- Y2PtAs2 (P6_3mc): HSE (remark: doubtful: it includes the strain energy of another functional's geometry) energy of formation -1.57 eV per atom
- Ba3CaSe4 (Cmmm), Sb_Se (next to 5 Ba and 1 Ca), 1 out of 16: r²SCAN computed widest gap near the Fermi level 1.020 eV, computed gap between filled and empty levels 0.162 eV
- RbZnI3 (C2/m): HSEsol computed smallest direct gap 4.091 eV
- Ni3CuSn3 (Cm), (010) surface, 4.0 Å film: HSE density of states within about 0.2 eV of the Fermi level 0.459 states/eV per atom
- Ta2Pd (Fmmm), (010) surface, thickness t = 12.8 Å: r²SCAN density of states within about 0.2 eV of the Fermi level 0.814 states/eV per atom
- Ge3N4 (P31c), Rh substituting for Ge (site 2 of 2), 1 in 12: LDA (remark: doubtful: it includes the strain energy of another functional's geometry) substitution energy 4.33 eV
- Au6CuAl2 (Fmmm), (001) surface, 12.4 Å film: HSE work function 4.76 eV
- Ca2N2S (C2/c), (010) surface, thickness t = 5.8 Å: r²SCAN ionization potential 3.06 eV
- In5GaAs2Sb4 (C2): r²SCAN lattice constant a 14.19 Å, lattice constant b 6.323 Å, lattice constant c 8.955 Å, density 5.578 g/cm³, mean distance to the nearest neighbour 2.657 Å, β of the conventional cell 108.4 °
- TiS (P63/mmc), Cl substituting for S, 1 in 18: GGA-PBEsol density of states within about 0.4 eV of the Fermi level 0.568 states/eV per atom
- Zr3TaN2 (Cmcm): r²SCAN+D3(BJ)-ATM density of states within about 0.4 eV of the Fermi level 0.404 states/eV per atom
- alpha-P3N5 (C2/c), C_N (site 2 of 3), 1 out of 20: MACE-MPA-0 (machine-learned potential) substitution energy 3.58 eV
- VRu3 (Cmcm): HISS density of states within about 0.4 eV of the Fermi level 0.915 states/eV per atom
- La4BiAs2 (P2_1/m), P_As, 1 out of 8: SevenNet-0 (machine-learned potential) substitution energy -0.30 eV
- Ga4BAs3Sb2 (R3m), (11-20) surface, 6.0 Å film: HISS electron affinity 4.71 eV
- Ti3Ga (Pm-3m), (111) surface, thickness t = 11.5 Å: GGA-PBEsol surface energy 2.09 J/m²
- B-type Y2O3, Cd_Y (site 1 of 3), 1 out of 18: LDA net spin moment of the cell 0.998 μB, largest spin moment on one atom 0.171 μB
- TiTaW2 (Imm2): WC density of states within about 0.2 eV of the Fermi level 0.921 states/eV per atom, mean Fermi velocity 4.164 10⁵ m/s
- HfNiGe (Pnma), (100) surface, thickness t = 9.7 Å: HSE (remark: doubtful: it includes the strain energy of another functional's geometry) surface energy 2.48 J/m²
- Ag3SF2 (C2/m), Se substituting for S, 1 in 5: MACE-MPA-0 (machine-learned potential) substitution energy -0.13 eV
- Nb5WC3N3 (P3m1), O substituting for N (site 2 of 3), 1 in 12: mBEEF density of states within about 0.4 eV of the Fermi level 0.345 states/eV per atom
- orthorhombic KNbO3, Ga_Nb, 1 out of 6: HSE computed widest gap near the Fermi level 2.742 eV, computed gap between filled and empty levels 0.389 eV, net spin moment of the cell 2 μB, largest spin moment on one atom 0.466 μB
- Hg3ZnSe2Te2 (R3m), (11-20) surface, thickness t = 6.6 Å: HISS computed smallest direct gap 1.872 eV
- Nb2CN (Imm2), (100) surface, 6.0 Å film: MACE-MPA-0 (machine-learned potential) surface energy 2.11 J/m²
- CaMg8Y3 (P3m1), neutral C_i, cell size N_atoms = 36: r²SCAN largest shift of a host atom 0.303 Å
- Sb4STe5 (Pm): vdW-DF-cx (remark: doubtful: it includes the strain energy of another functional's geometry) energy of formation -0.14 eV per atom
- CdHgZn2S4 (P-42m): HSE computed widest gap near the Fermi level 2.010 eV, computed gap between filled and empty levels 2.010 eV
- InAlPAs (Pmn2_1), (100) surface, thickness t = 6.1 Å: GGA-PBEsol ionization potential 5.43 eV
- Sc3ZnO (P6_3/m), C_O, 1 out of 6: r²SCAN substitution energy 4.69 eV
- Cs2Ca2PAs (P4mm), neutral v_Cs (next to 2 As, 4 Ca, 4 Cs and 4 P), 48 atoms per supercell, pure elements as reference: HSE (remark: doubtful: it includes the strain energy of another functional's geometry) defect formation energy 2.02 eV
- PbSnS2 (R-3m), neutral Pb_S (next to 6 Pb), cell size N_atoms = 32: GGA-PBEsol (remark: doubtful) net spin moment of the cell 0.375 μB, largest spin moment on one atom 0.049 μB
- Ga5AlP5Sb (Pmm2), neutral Ga_P (site 2 of 5), 24 atoms per supercell, pure elements as reference: OFR2 (remark: doubtful: it includes the strain energy of another functional's geometry) defect formation energy 2.37 eV